A surface W atom (bonded to 10 W, and to 2 C of the adsorbate; 0.1 Å above the adsorbate-free surface's top heavy atom) beside intact adsorbed C2H4 on bare W(110) (coverage 0.88 per nm²) was studied in PBEsol ΔSCF on r2SCAN+rVV10 geometries (remark: its lab check passed, but had no case like this), where its W 4f7/2 core-level binding energy relative to EF (calibrated against one experimental peak) equals 31.32 eV and its W 4f7/2 binding energy shift relative to the substrate peak equals -0.08 eV.

A W atom (in F4W; bonded to 4 F, and to 3 O of the surface) of the adsorbed product of the step WF5* → WF4* + F* (earlier: WF6 dissociates at its bond to F) on clean α-Al2O3(0001) slab (surface coverage 0.73 nm⁻²) was studied in HSE06 ΔSCF on r2SCAN+rVV10 geometries (remark: its lab check passed, but had no case like this; its calibration, in a metal, may not carry over; the product may have lower forms; less sure, as electrons probably drifted into a level that the hole pulls down; functionals disagree widely; less sure for a transition metal in a compound), where its W 4f7/2 BE (vs. E_vac of the adsorbate-free surface, one-point calibration to experiment) equals 42.63 eV.

A W atom (bonded to 4 N, and to O of the surface) of intact adsorbed W(NtBu)2(NMe2)2 on hydroxylated monoclinic HfO2(-111) surface (2.3 terminal OH/nm², 2.3 bridging OH/nm²) (surface coverage 0.57 nm⁻²) was studied in HSE06 ΔSCF on r2SCAN+rVV10 geometries (remark: its lab check passed, but had no case like this; its calibration, in a metal, may not carry over; at best metastable, as a reacted form is lower; less sure for a transition metal in a compound), where its W 4f7/2 BE (vs. E_vac of the adsorbate-free surface, one-point calibration to experiment) equals 38.64 eV.

Within HSE06 ΔSCF, an added W atom (bonded to 6 O at 1.77 to 2.12 Å; 2.7 Å into the amorphous InGaZn4O7 from the interface) at W on Zn's site with added H (charge +5; 1.9 Å into the amorphous InGaZn4O7 from the interface) in a stack of bilayer of a-Al2O3 on top of a-InGaZn4O7 (remark: atoms' shifts narrowly missed their lab check; one small model of the interface; includes a wider rearrangement of the stack; an unsure alignment) is found to have a XPS binding energy of W 4f7/2 from the valence-band edge of amorphous InGaZn4O7, with single-line calibration to experiment of 33.86 eV.